{"compound": "BaCsI₃", "space_group": "Cmcm", "method": "r2SCAN+U ΔSCF, scaled to measurement", "estimated lowest Eu²⁺ 4f→5d absorption energy [eV]": 2.92}
{"compound": "BF₄Rb", "space_group": "P-43m", "method": "r2SCAN+U ΔSCF, scaled to measurement", "estimated lowest Eu²⁺ 4f→5d absorption energy [eV]": 3.61}
{"compound": "Rb2SiF6", "space_group": "P-3m1", "method": "r2SCAN+U ΔSCF, scaled to measurement", "estimated lowest Eu²⁺ 4f→5d absorption energy [eV]": 3.84}
{"compound": "PbCl2-type BaBrCl", "space_group": "Pnma", "method": "r2SCAN+U ΔSCF, scaled to measurement", "estimated lowest Eu²⁺ 4f→5d absorption energy [eV]": 3.49}